Computed values

| compound | symmetry | case | theory | remark | largest on-site spin moment [μ_B] |
|---|---|---|---|---|---|
| CaMnO2 (calcium manganese oxide) | P4/mmm | superlattice with a 1 + 1 repeat | TASK | not the ground state | 4.561 |
| CsGdS2 (cesium gadolinium sulfide) | R-3m | - | HSE12s | - | 7.034 |
| zircon-type gadolinium(III) arsenate | - | - | HISS | - | 6.940 |
| Ti2AgAu | P2/m | 2 + 2 superlattice | DFT-LDA | doubtful: the result may owe much to the strain of another method's geometry | 0.565 |